DFT results

| compound | case | functional | remark | anisotropic ¹⁹³Ir hyperfine constant b (A∥ = a + 2b) [MHz] |
|---|---|---|---|---|
| bixbyite In<sub>2</sub>O<sub>3</sub> | substitutional Ir impurity at the In site, charge +2, spin 1, on the In site with 6 O at a mean 2.18 Å, about Ci symmetry, nucleus: Ir with 6 O at 1.90 to 2.02 Å, part of the defect and with the most spin | DD-PBE0 on HSE06 geometries | transition-metal guests' couplings missed their lab check; the orbital term is left out, and may be large; the isotropic part lacks core polarization | 10.5 |